First-principles data

crystal, symmetry, system, measured, theory, remark, result
Ta2Rh3, Fdd2, "(010) surface, 13.1 Å film", -, HSE, doubtful: it includes the strain energy of another functional's geometry, surface energy per unit area 2.9 J m⁻²
ScUCo₃Ge, "P6₃mc, no. 186", -, -, r²SCAN, -, electronic density of states near the Fermi level (within about 0.4 eV) 0.951 states/eV per atom; mixing energy relative to U₂Co₃Ge and Sc₂Co₃Ge in the P63/mmc structure 75.02 meV per atom
BiTeO₄, "P1, no. 1", "As substituting for Bi (As_Bi) (site 3 of 3), 1/8 substitution", -, r²SCAN, -, a-axis lattice constant 5.648 Å; lattice constant b 7.035 Å; lattice parameter c 9.897 Å; average distance from the impurity site to the 5 nearest atoms 2.148 Å; relative change in mean atomic volume -0.056 %
LiNbO3-type magnesium titanate, "R3c, no. 161", "As substituting for Ti (As_Ti), 1/8 substitution", undoped MgTiO3 (R-3): band gap 3.7 eV (298 K), HSE, -, calculated maximum bandgap in the neighbourhood of the Fermi energy 2.294 eV; calculated highest occupied to lowest unoccupied eigenvalue gap 1.012 eV; total spin moment ms of the cell 1 μB; largest local spin magnetic moment μ_spin 0.296 μB
ordered Y₃Sc₀.₅Al₀.₅N₄, "P2/m, no. 10", "neutral Y vacancy (V_Y) (site 1 of 4), 32 atoms/cell", -, TM, "doubtful: the moment doesn't fit the electron count, so bands are partly filled on this k-mesh", total spin moment ms of the cell 1.457 μB; largest local spin magnetic moment μ_spin 0.223 μB
RbMg4Sb3, P4/mmm, "neutral Sb vacancy (4-fold site), 32-atom cell", -, GGA-PBEsol, doubtful, total spin moment ms of the cell 0.926 μB
FeCo₂Ni, "P3m1, no. 156", "Cr substituting for Fe (Cr_Fe) (next to 9 Fe and 3 Ni), with 16.7% chromium", -, SOGGA, -, electronic density of states near the Fermi level (within about 0.4 eV) 1.113 states/eV per atom; spin polarization around the Fermi energy -46.21 %; total spin moment ms of the cell 34.93 μB; largest local spin magnetic moment μ_spin 2.462 μB
ordered Cd₀.₂Hg₀.₈S₀.₄Se₀.₆, "I4̄m2, no. 119", -, -, Stillinger-Weber (force field), -, C44 27.07 GPa; Hill-averaged Poisson ratio 0.319; longitudinal wave velocity of the polycrystalline aggregate 3.409 km/s; vt (polycrystal) 1.757 km/s; Debye temperature ΘD from the average sound velocity 195.6 K
Sr2FeNiO6, Fm-3m, "Mn substituting for Fe, 1 in 4", -, r²SCAN, doubtful, energy of substitution -1.2 eV
In₄BiP₃, "Imma, no. 74", -, -, HSE, doubtful: it includes the strain energy of another functional's geometry, mixing energy relative to InBi and InP in the P42/mnm structure 65.15 meV per atom
body-centered tetragonal tin, "I4/mmm, no. 139", "(101) surface, 10.3 Å thick film", Sn (phase not stated): mean surface energy 0.68 J/m² (at melting point), GGA-PBEsol, -, surface energy per unit area 0.5 J m⁻²
La₃NiSn, "P6₃/mmc, no. 194", "(101̄0) surface, 19.2 Å thick film", -, GGA-PBEsol, -, surface energy per unit area 0.7 J m⁻²